Computed values

We ran PET-OMAD-S (machine-learned potential) on Ir₃Sn₄ (101̄1) (space group R3̄m) (10.7-Å-thick slab) and found that its surface energy γ is 1.05 J m-2.

We ran r2SCAN+SOC on the point defect C(B) in Pd₁₃B₂ (space group P1̄) (1 in every 4 substituted) (remark: doubtful: it includes the strain energy of another functional's geometry) and found that its energy of substitution is 1.59 eV.

When the neutral point defect V(Sc) (site 1 of 5) in MgSc₁₄Hf (space group P4/mmm) (32-atom host supercell) is calculated with GGA-PBEsol, the average DOS within approximately ±0.4 eV of the Fermi level is 1.691 states/eV per atom.

When GaAl₇P₈ (space group P3m1) is calculated with HSE, the calculated width of the largest electronic gap close to E_F is 2.474 eV and the calculated occupied-unoccupied gap is 2.474 eV.

When Pt₈PdCu₂ (0 0 1) (space group C2/m) (11.8-Å-thick slab) is calculated with HSE, the workfunction is 5.23 eV.

We ran r²SCAN on Rb5Cl4I (space group C2/m) and found that its calculated band gap is 4.48 eV.

When ZrRh₅Al₄ (space group P4/mmm) is calculated with SevenNet-0 (machine-learned potential), the wavenumber of the lowest-lying optical phonon at the Brillouin zone centre (negative if imaginary) is 48.20 cm-1.

When Mn₅Ni (101̄0) (space group P6̄2m) (7.4-Å-thick slab) is calculated with GGA-PBEsol (remark: doubtful), the surface energy γ is 3.27 J m-2.

When Ba₂Pd₄Sn₃Bi (space group C222) is calculated with mBEEF, the average DOS within approximately ±0.4 eV of the Fermi level is 0.482 states/eV per atom.

We ran r²SCAN on Cd substituting for Zn in Ba4AgZn (space group P4/mmm) (1 in 4) and found that its average DOS within approximately ±0.4 eV of the Fermi level is 0.989 states/eV per atom.

When Cu₂SiTe₃ (space group Cc) is calculated with GGA-PBEsol, the lattice constant a is 7.169 Å, the unit-cell parameter b is 12.48 Å, the length of lattice vector c is 7.198 Å, the theoretical density is 5.869 g/cm³, the mean nearest-neighbor separation is 2.525 Å and the ∠(a, c) of the conventional cell is 109.1 deg. When Cu2SiTe3 (phase not stated) is measured, the density is 5.47 g/cm³.

When Ta2WGe6 (space group C222) is calculated with r2SCAN+SOC, the average DOS within approximately ±0.2 eV of the Fermi level is 0.266 states/eV per atom.

We ran GGA-PBEsol on the (001) surface of Sc2As (space group P4/nmm) (14.8 Å film) and found that its workfunction is 2.69 eV.

We ran PBEsol+D3(BJ) on a 2D form of InGeS₃ (space group P3̄1m) (2-layer-thick film) and found that its ionisation energy is 6.16 eV.

When LaPo (space group Fm-3m) is calculated with r²SCAN, the average DOS within approximately ±0.4 eV of the Fermi level is 0.739 states/eV per atom.

We ran r²SCAN on CsRbAu₂O₂ (space group Immm) and found that its formation energy is -0.94 eV atom⁻¹.

We ran r²SCAN on Ag25Ge2 (space group R-3m) (far pair) (remark: doubtful) and found that its average DOS within approximately ±0.4 eV of the Fermi level is 0.224 states/eV per atom and its E_int of the pair (< 0 for attraction) is 0.053 eV.

When a 2D form of CoSBr (space group C2/m) (layer count 1) is calculated with rev-vdW-DF2, the formation energy is -0.54 eV atom⁻¹.

When VCu₃O₆ (space group Cmc2₁) is calculated with HSEsol, the net spin moment is 0.20 μB per atom.

When Be2Mg4Te3Se2S (space group Cm) is calculated with HSE, the mean nearest-neighbour (NN) distance of tellurium for a coordination number of 4 is 2.657 Å and the mean nearest-neighbour (NN) distance of sulfur for a coordination number of 4 is 2.379 Å.

When the neutral point defect Asᵢ in In₇GaAs₅Sb₃ (space group R3m) (relative to the pure elements, supercell of 48 atoms) is calculated with HSE (remark: doubtful: it includes the strain energy of another functional's geometry), the formation energy E_f is 2.54 eV.

We ran GGA-PBEsol on the (100) surface of HfNiGe2 (space group P4/nmm) (9.5 Å film) and found that its surface energy γ is 1.84 J m-2.

When Mo₂Pd₃ (space group I4/mmm) is calculated with MACE-MPA-0 (machine-learned potential), the formation energy is -0.05 eV atom⁻¹.

When BaRh₄SO₇ (space group Cm) (middle impurity pair) is calculated with HSE (remark: doubtful: it includes the strain energy of another functional's geometry), the E_int of the pair (< 0 for attraction) is 0.268 eV.

We ran DFT-LDA on Si₂GeSn (space group Pmm2) and found that its average DOS within approximately ±0.4 eV of the Fermi level is 0.136 states/eV per atom.

We ran r²SCAN on Cu2InSi (space group P21/m) and found that its average DOS within approximately ±0.2 eV of the Fermi level is 0.274 states/eV per atom.

When Hf₂ZrNi (1 1 0) (space group P4/mmm) (4.5-Å-thick slab) is calculated with DFT-LDA, the workfunction is 4.17 eV.

We ran GGA-PBEsol on the point defect Zr(Ta) in K₃Ta₂BiO₉ (space group P3̄m1) (1 in every 4 substituted) and found that its calculated width of the largest electronic gap close to E_F is 1.453 eV and its calculated occupied-unoccupied gap is 0.000 eV.

We ran r²SCAN on Li substituting for Pt in Cs3PtH5 (space group P4/mbm) (1 in 4) and found that its energy of substitution is 3.46 eV.

We ran HSE on the neutral point defect V(N) in PbC₂N₂S₂ (space group C2/c) (28-atom host supercell) and found that its calculated width of the largest electronic gap close to E_F is 1.390 eV, its calculated occupied-unoccupied gap is 1.390 eV, its cell spin magnetic moment is 1 μB and its largest local spin magnetic moment μ_spin is 0.171 μB.

We ran HSE on MgZr₄Rh₅ (1 1 0) (space group P4/mmm) (9.2-Å-thick slab) (remark: doubtful: it includes the strain energy of another functional's geometry) and found that its surface energy γ is 1.46 J m-2.

When the (11-20) surface of CaCoNi2Ga4 (space group R-3m) (10.0 Å film) is calculated with GGA-PBEsol, the average DOS within approximately ±0.2 eV of the Fermi level is 0.764 states/eV per atom.